{"compound": "CH3_ads on rhodium (100)", "method": "detailed balance with unit sticking on RPBE//rev-vdW-DF2", "remark": "the same calculation in rev-vdW-DF2 missed its lab check on binding energies", "log10(k_d/s⁻¹) for desorption at 200 °C": 0.2, "log10(k_d/s⁻¹) for desorption at 300 °C": 3.0, "log10(k_d/s⁻¹) for desorption at 400 °C": 4.9}
{"compound": "Al(EtCp)Cl2 adsorbed on Al/Ru-terminated RuAl(110)", "method": "detailed balance with unit sticking on optB88-vdW//rev-vdW-DF2", "remark": "the same calculation in rev-vdW-DF2 missed its lab check on binding energies; an adsorbate's ring lies on the surface, and has nearly left its metal", "log10(k_d/s⁻¹) for desorption at 200 °C": -16.0, "log10(k_d/s⁻¹) for desorption at 300 °C": -9.8, "log10(k_d/s⁻¹) for desorption at 400 °C": -5.5}
{"compound": "CH2NH adsorbed on Al-terminated Ni2Al3(10-11)", "method": "detailed balance with unit sticking on optB88-vdW//rev-vdW-DF2", "remark": "the same calculation in rev-vdW-DF2 missed its lab check on binding energies", "log10(k_d/s⁻¹) for desorption at 200 °C": -10.0, "log10(k_d/s⁻¹) for desorption at 300 °C": -5.2, "log10(k_d/s⁻¹) for desorption at 400 °C": -1.8}
{"compound": "SiBr2I2* on Si-terminated Mo5Si3(110)", "method": "detailed balance with unit sticking on optB88-vdW//rev-vdW-DF2", "remark": "the same calculation in rev-vdW-DF2 missed its lab check on binding energies", "log10(k_d/s⁻¹) for desorption at 200 °C": -7.4, "log10(k_d/s⁻¹) for desorption at 300 °C": -3.1, "log10(k_d/s⁻¹) for desorption at 400 °C": -0.1}
{"compound": "SiH3Cl on the Sc/Si-terminated ScSi(010) surface (c < a < b setting)", "method": "detailed balance with unit sticking on RPBE//rev-vdW-DF2", "remark": "the same calculation in rev-vdW-DF2 missed its lab check on binding energies; some starts fell apart, so it may be short-lived", "log10(k_d/s⁻¹) for desorption at 200 °C": 9.2, "log10(k_d/s⁻¹) for desorption at 300 °C": 10.4, "log10(k_d/s⁻¹) for desorption at 400 °C": 11.3}
{"compound": "NiCl2 on the Ni/Si-terminated NiSi(010) surface (b < a < c setting)", "method": "detailed balance with unit sticking on rev-vdW-DF2", "remark": "this method missed its lab check on binding energies; some starts fell apart, so it may be short-lived", "log10(k_d/s⁻¹) for desorption at 200 °C": -23.1, "log10(k_d/s⁻¹) for desorption at 300 °C": -16.1, "log10(k_d/s⁻¹) for desorption at 400 °C": -11.3}
{"compound": "Al(C2H5)2(hfac) adsorbed on Al/Cu-terminated η2-CuAl(001) (axes b < c < a)", "system": "hfac: hexafluoroacetylacetonate", "method": "detailed balance with unit sticking on r2SCAN+rVV10//rev-vdW-DF2", "remark": "the same calculation in rev-vdW-DF2 missed its lab check on binding energies", "log10(k_d/s⁻¹) for desorption at 200 °C": -12.7, "log10(k_d/s⁻¹) for desorption at 300 °C": -7.0, "log10(k_d/s⁻¹) for desorption at 400 °C": -3.0}
{"compound": "BH3 adsorbed on Pt(111)", "method": "detailed balance with unit sticking on rev-vdW-DF2", "remark": "this method missed its lab check on binding energies", "log10(k_d/s⁻¹) for desorption at 200 °C": -9.1, "log10(k_d/s⁻¹) for desorption at 300 °C": -4.6, "log10(k_d/s⁻¹) for desorption at 400 °C": -1.5}
{"compound": "CH3I adsorbed on Al/Cu-terminated θ-CuAl2(101)", "method": "detailed balance with unit sticking on rev-vdW-DF2", "remark": "this method missed its lab check on binding energies", "log10(k_d/s⁻¹) for desorption at 200 °C": 10.6, "log10(k_d/s⁻¹) for desorption at 300 °C": 11.2, "log10(k_d/s⁻¹) for desorption at 400 °C": 11.6}
{"compound": "Al(CH3CH(CH2)CH3)2(MeCp) adsorbed on Al-terminated D023-ZrAl3(110)", "method": "detailed balance with unit sticking on optB88-vdW//rev-vdW-DF2", "remark": "the same calculation in rev-vdW-DF2 missed its lab check on binding energies", "log10(k_d/s⁻¹) for desorption at 200 °C": 4.9, "log10(k_d/s⁻¹) for desorption at 300 °C": 7.4, "log10(k_d/s⁻¹) for desorption at 400 °C": 9.2}
{"compound": "Al(N(CH3)2)2(CH3) adsorbed on Al-terminated γ-TiAl(110)", "method": "detailed balance with unit sticking on r2SCAN+rVV10//rev-vdW-DF2", "remark": "the same calculation in rev-vdW-DF2 missed its lab check on binding energies; the slab's lower magnetic state isn't used", "log10(k_d/s⁻¹) for desorption at 400 °C": -0.6}
{"compound": "Ti(N(CH3)2)3Cp adsorbed on N/Ti-terminated TiN(100)", "method": "detailed balance with unit sticking on optB88-vdW//rev-vdW-DF2", "remark": "the same calculation in rev-vdW-DF2 missed its lab check on binding energies", "log10(k_d/s⁻¹) for desorption at 200 °C": 8.2, "log10(k_d/s⁻¹) for desorption at 300 °C": 10.6, "log10(k_d/s⁻¹) for desorption at 400 °C": 12.2}